Calculations on NaNiO2 (sodium nickelate) [P21/c] (shear strain of +1.5% between the [100] and [010] directions) with PET-OMat-S (machine-learned potential) (remark: without LO-TO splitting) yield a maximum zone-center phonon frequency (no LO-TO splitting) of 550 1/cm.
With DFT-HSE06, we obtain for B20-type manganese monogermanide (remark: doubtful) a volume of 16.7 Å³/atom.
With rev-vdW-DF2, we obtain for SnP (tin monophosphide) [R-3m] a volume of 26.9 Å³/atom.
With DFT-r2SCAN, we obtain for CdZn3O4 [P-4m2] a hole conductivity effective mass (directional harmonic mean) of 0.387 m_0.